crystal & symmetry & case & functional & remark & result \\
\hline
CH$_3$(ads) on Ir(211) precovered with cyclopentadienyl (Cp) groups at 1.6 per nm² & - & 1.82 nm² cell & rev-vdW-DF2 & - & shortest bond from adsorbate C to surface Ir 2.10 Å; shortest bond from adsorbate H to surface Ir 1.88 Å; longest C-H bond length within the adsorbate 1.19 Å \\
a-InGaZnO (In:Ga:Zn = 1:4:1) & - & O atom (neighbours Ga at 1.85 Å (which has 4 O), Ga at 1.95 Å (5 O), In at 2.10 Å (5 O); 2.66 Å from the defect) at an O vacancy (charge 0; the missing O was bonded to 3 In and 1 Ga; nearest metals Ga at 1.6 Å, In at 1.8 Å, In at 2.6 Å, In at 2.7 Å and Ga at 3.2 Å), 1 eV broadening, energy scale calibrated to ZnO's measured peak & r2SCAN with a full core hole & such values missed their lab check; a learned potential made the glass & onset of the O K-edge absorption (where the cross-section reaches 0.25 Mb) 532.05 eV; centroid of the O K-edge absorption (over 528 to 548 eV) 538.77 eV; peak energy of the O K-edge absorption (1st of 3 peaks) 534.5 eV; peak energy of the O K-edge absorption (2nd of 3 peaks) 539.3 eV; peak energy of the O K-edge absorption (3rd of 3 peaks) 542.0 eV \\
amorphous In-Ga oxide (In:Ga = 1:5) & - & Ga atom (bonded to 5 O; 3.63 Å from the defect) at interstitial H (charge -1; as a hydroxyl; nearest metals In at 2.5 Å, Ga at 2.6 Å, Ga at 2.6 Å, In at 3.0 Å and Ga at 3.2 Å) & LAK on r2SCAN geometries & such values missed their lab check; a learned potential made the glass; metals trap two of the electrons, and in HSE06 such forms are almost never as stable as charge +1 & quadrupole coupling C_Q of ⁷¹Ga 25.2 MHz \\
co-substituted layered hexagonal Al$_{0.75}$Sc$_{0.25}$N (no buckling allowed) with Be at a cation fraction of 8.33% and O at an anion fraction of 8.33% & - & stress-free, one quasi-random Al32Sc12Be4N44O4 cell & r2SCAN+rVV10 & - & effective coordination number of N 4.3; mean bond length of N 1.965 Å; effective coordination number of O 2.6; mean bond length of O 1.833 Å \\
an antiparallel bilayer of CaI2 sliding from AbC AcB to AbC BaC stacking & - & sites lettered from the bottom, anions in capitals & HSE06-D3(BJ) on r2SCAN+rVV10 geometries & not checked against measurements & change in the electrostatic potential step (vacuum above minus below) 17.7 mV; switchable 2D polarization (half the magnitude of the change in the vertical dipole per area) 0.078 pC/m \\
zincblende AlP & - & cadmium at the aluminum position (Cd$_\text{Al}$) & r2SCAN with HSE06 band edges + a polaron self-interaction correction & may be too deep; this method missed its lab check & transition level above valence band (0/-1) 0.64 eV; transition level below conduction band (0/-1) 1.65 eV \\
freestanding anatase (I41/amd) TiO$_2$ (101) slab with 6 cation layers & - & 2×1 cell, bare, doped with 2 La for Ti and 1 O vacancy per 39 Å² cell, dopants in the outermost cation layer & one-shot HSE06 on r2SCAN+rVV10 orbitals and geometries & the same calculation in r2SCAN+rVV10 missed its lab check & segregation energy from the film's middle (negative if favorable) 0.013 eV per La \\
Cl-covered monoclinic HfO$_2$($\bar{1}$11), 9.2 Cl atoms/nm² & - & ligand transfer Cl* + CF3COOH → CF3COO* + HCl, which hands CF3COO to a top Hf atom (originally bonded to 4 O and 3 Cl), 1.31 nm² cell & r2SCAN+rVV10 & not checked against measurements; includes the strain of a crowded layer & adsorption energy before reaction (negative if bound) -0.53 eV; reaction energy (from the separated reactants to the separated products, in the surface's lowest form found) -0.49 eV \\
aqueous cleavage of the Si-O bond of Si-OH at a corner of the cube Si8O12, whose other corners bear H (a cluster model of SiO2) by F⁻ & - & 3 further explicit waters, etchant at 1 mol/L, associative path & B3LYP-D4/C-PCM & this method missed its lab check & Gibbs energy rise at 25 °C (between the two points that set ωB97M-V's barrier) 108.1 kJ/mol \\
beta-Ga$_2$O$_3$ & C2/m & niobium at the gallium position (Nb$_\text{Ga}$), charge +1, spin 1/2, on the Ga site with 6 O at a mean 2.00 Å, about Cs symmetry, nucleus: Ga with 4 O at 1.82 to 1.85 Å, 3.35 Å from the atom with the most spin, mean of 2 alike & PBEsol on HSE06 geometries & the isotropic part lacks core polarization & isotropic ⁶⁹Ga hyperfine coupling a 57.6 MHz; axial ⁶⁹Ga hyperfine coupling b (A∥ = a + 2b) 2.32 MHz \\
hydrogen-doped rutile GeO$_2$ (P42/mnm), 2.08% O-site substitution, 1.5×10²¹ cm⁻³ & - & periodic array of neutral dopants, at the undoped r2SCAN lattice, no spin-orbit coupling & r2SCAN meta-GGA & the same calculation in HSE06 missed its lab check & optical effective mass along c (undoped host with as many electrons in rigid bands) 0.430 m_e; optical effective mass perpendicular to c (undoped host with as many electrons in rigid bands) 0.530 m_e \\
RbNbO$_3$ (4H) & - & stress-free & r2SCAN+rVV10 & not checked against measurements; the perovskite cell is probably only metastable; the 4H hexagonal cell's phonons weren't tested & energy relative to the perovskite phase 239.7 meV per formula unit \\
the reaction Cu(hfac)2(g) + 4 Al(CH3)2Cl(g) → CuAl(s) + 2 Al(hfac)Cl2(g) + Al(CH3)3(g) + 5 CH3(g) & - & hfac: hexafluoroacetylacetonate & rev-vdW-DF2 & this method missed its lab check, putting depositions too far uphill & electronic reaction energy 4.33 eV; reaction free energy with each gas at 1 bar (200 °C) 2.30 eV; reaction free energy with each gas at 1 bar (300 °C) 1.95 eV; reaction free energy with each gas at 1 bar (400 °C) 1.62 eV \\
a-GaZnO (Ga:Zn = 1:1) & - & O atom (bonded to 2 Ga and 2 Zn; 3.94 Å from the defect) at interstitial H (charge -1; as a hydroxyl; nearest metals Zn at 2.2 Å, Zn at 2.5 Å, Ga at 2.7 Å, Ga at 2.8 Å and Ga at 3.0 Å) & r2SCAN meta-GGA & not checked against measurements; a learned potential made the glass; metals trap two of the electrons; without the cell's charged background, about 0.2 eV higher per unit of positive charge; with the core hole its sign may differ & initial-state O 1s binding-energy shift (relative to its element's mean in the defect-free film) -0.09 eV; initial-state O 1s binding-energy shift (relative to the same atom without the defect) 0.02 eV \\
an extra Pt atom in amorphous W4N & - & relaxed from the largest voids, mean over sites & PBEsol on r2SCAN geometries & the same calculation in r2SCAN missed its lab check; a learned potential made the glass; some hops end in hardly any well; other atoms move most in some hops; the glass settled further at some sites; single hops understate the barrier to diffusion & barrier of the easiest single hop 2.21 eV; solution energy at the easiest hop's saddle (against bulk Pt) 1.43 eV \\
elementary step cyclo[CH(CH$_3$)CH$_2$CH$_2$CH$_2$CH$_2$]* → cyclo[C(CH$_3$)CH$_2$CH$_2$CH$_2$CH$_2$]* + H* on the Hf/N-terminated HfN(100) surface & - & - & harmonic transition-state theory on r2SCAN+rVV10//rev-vdW-DF2 & the same calculation in rev-vdW-DF2 missed its lab check on barriers & log10 of the forward rate constant in s⁻¹ (200 °C) -1.9; log10 of the forward rate constant in s⁻¹ (300 °C) 0.5; log10 of the forward rate constant in s⁻¹ (400 °C) 2.2; log10 of the backward rate constant in s⁻¹ (300 °C, per site at unit coverages) -4.4; log10 of the reaction probability per collision from the gas (300 °C) -9.9 \\
α-cristobalite SiO$_2$(101) slab bearing 4.9 single silanols (≡Si-OH) per square nanometer of surface & - & band of the O-H stretch of weakly hydrogen-bonded OH bonded to Hf and Si (one mode per cell) at the reacting site after the step Ta-O-H* + HfCl4 → Ta-O-HfCl3* + HCl (earlier: TaCl5 binds at O-H and loses Cl as HCl, then H2O replaces the grafted group's Cl with OH, releasing HCl (four times)), 1.6 nm² cell & DFT (PBEsol) & such values missed their lab check in r2SCAN+rVV10; the product may have lower forms & harmonic wavenumber 3301 cm-1 \\
wurtzite BeO & P63mc & Au migration by the interstitial mechanism, path: the lowest for long-range travel within one plane, charge +1 & r2SCAN meta-GGA & not checked against measurements & migration barrier 1.19 eV \\
amorphous In-Ga oxide (In:Ga = 1:1) & - & Ga atom (bonded to 4 O at 1.83 to 1.88 Å) (the highest in coupling of 3 such), defect-free, quenched sample 8 & r2SCAN with semicore states & such values missed their lab check; a learned potential made the glass & quadrupole coupling C_Q of ⁷¹Ga 33.3 MHz \\
α-AlF$_3$(11$\bar{2}$0) & - & ligand transfer F* + AlCl(CH3)2 → CH3* + AlFCl(CH3), which hands CH3 to a top Al atom (originally bonded to 5 F), 1.39 nm² cell & r2SCAN+rVV10 & this method missed its lab check on barriers; a higher saddle may lie on the way; a lower path may exist; a more strongly bound state lies off this path & overall barrier (largest rise from any state to a later one, desorption included) 2.47 eV \\
initially bare hexagonal La2O3(0001), after replacing 3.3 O per nm² by 2 F each & - & reaction O(surface) + F2(g) → 2 F(surface) + 1/2 O2(g), 1.20 nm² cell & RPBE//r2SCAN+rVV10 & not checked against measurements; a rebuilt layer, which a real surface needn't reach & mean reaction energy (from zero up to this coverage) -6.03 eV \\
single P-for-S substitution in a freestanding 2H-MoS$_2$ monolayer strained in plane to ε$_{xx}$ = ε$_{yy}$ = +4% & - & - & dielectric-dependent range-separated hybrid r2SCAN & a charge is only barely stable & highest stable charge 1 e; lowest stable charge -1 e \\
ScAl & Pm$\bar{3}$m & free-standing wire, 0.76 nm across and running along [100],, 8 atoms per repeat, as Al4Sc4 & r2SCAN meta-GGA & magnetic here, unlike the bulk, perhaps spuriously; a lower magnetic state may have been missed & largest atomic magnetic moment 0.20 μB; lowest atomic magnetic moment (negative if opposed to the largest) 0.00 μB; net sum of the atomic magnetic moments (per 8-atom cell) 0.69 μB \\
a-InGaZnO$_4$ at a low density of 4.75 g/cm³ & - & hydroxyl's H at interstitial H (charge +1) & HSE06 on r2SCAN geometries & such values missed their lab check, which had only other elements; a learned potential made the glass; some sites aren't minima in HSE06; some sites include a lasting rearrangement of the glass & size of the quadrupole coupling C_Q of ²H (mean over 33 sites) 0.256 MHz; size of the quadrupole coupling C_Q of ²H (lowest of 33 sites) 0.114 MHz; size of the quadrupole coupling C_Q of ²H (highest of 33 sites) 0.313 MHz; scatter (1σ) of the size of the quadrupole coupling C_Q of ²H (over 33 sites) 0.049 MHz \\
zircon-type HfSiO$_4$ & - & silicon-hydrogen pair (Si$_\text{Hf}$–H$_\text{i}$), charge +1, atom: O with 1 H at 1.00 Å, 1 Si at 1.66 Å and 1 Hf at 2.38 Å, 1.0 Å from the defect & r2SCAN ΔSCF & such values missed their lab check & core-level O 1s binding-energy shift (relative to the perfect crystal) 1.74 eV; initial-state part of the O 1s shift (relative to the perfect crystal) 1.28 eV; final-state (screening) part of the O 1s shift (relative to the perfect crystal) 0.46 eV \\
the intermediate in the aqueous oxidation of the Si-Si bond of SiH3-SiH3 (a cluster model of silicon) by HO2⁻ & - & 4 further explicit waters, etchant at 1 mol/L, multistep oxidation; at this point: adduct & B3LYP-D4/C-PCM & - & Si-Si distance (bond to the leaving group) 2.350 Å; Si-O distance (new bond) 1.971 Å; angle between the new bond and the bond to the leaving group 93 degrees \\
transition state of the gas-phase ligand exchange SiH2(CH3)(N(CH3)2) + SiH4 → SiH3N(CH3)2 + SiH3CH3 & - & singlet path & ωB97X-D3(BJ) & - & Si-C distance (breaking bond) 2.14 Å; Si-C Mayer bond order (breaking bond) 0.56; Si-H distance (breaking bond) 1.66 Å; Si-H Mayer bond order (breaking bond) 0.43; Si-H distance (forming bond) 1.67 Å; Si-H Mayer bond order (forming bond) 0.41 \\
zinc-blende GaAs & F-43m & N on As's site next to Si on Ga's site, charge -1, Cs symmetry, local vibrational mode: the highest of 5, shared by the defect's Si and N & RPBE at r2SCAN's lattice & - & harmonic wavenumber (64-site cell, one k-point) 793 cm-1 \\
Ir_1 on Hf(0001) & - & - & RPBE & the same calculation in r2SCAN+rVV10 missed its lab check on metal adatoms; the slab's magnetism may be an artefact & adsorption energy from the free atom (negative if bound) -7.836 eV \\
second transition state in the aqueous cleavage of the Ti-O bond of TiF3-OSi(OH)3 (a cluster model of a silicate of Ti) by F⁻ & - & 3 further explicit waters, etchant at 1 mol/L, a path on which the metal first binds the new group; at this point: Ti-O breaks & B3LYP-D4/C-PCM & the vibrations don't confirm a saddle & Ti-O distance (bond to the leaving group) 3.626 Å; magnitude of the imaginary frequency 30 cm-1 \\
a-InZnO (In:Zn = 1:3) & - & Zn atom (neighbours O at 1.93, 1.98, 2.02 and 2.04 Å; nearest metal Zn at 2.91 Å; 2.23 Å from the defect) at interstitial H (charge +1; as a hydroxyl; nearest metals Zn at 2.2 Å, Zn at 2.5 Å, In at 2.7 Å, In at 2.8 Å and Zn at 2.8 Å) & HSE06 ΔSCF on r2SCAN geometries & not checked against measurements; a learned potential made the glass; without the cell's charged background, about 0.2 eV higher per unit of positive charge & core-level Zn 2p binding-energy shift (relative to its element's mean in the defect-free film) 0.33 eV \\
first intermediate in the aqueous cleavage of the Ge-N bond of Ge(OH)3-NHGeH3 (a cluster model of germanium oxynitride) by H2O2 (keeping its O-O bond) & - & 3 further explicit waters, etchant at 1 mol/L, associative path; at this point: adduct & B3LYP-D4/C-PCM & - & Ge-N distance (bond to the leaving group) 2.049 Å \\